Computed values

NaCrIBr$_2$ (space group Pnma) was studied in r2SCAN+rVV10, where its ΔH$_f$ equals -1.1 eV per atom.
Within r2SCAN+D3, Ti$_2$PBr$_2$ (space group R$\bar{3}$m) is found to have a theoretical energy band gap of 0.0 eV.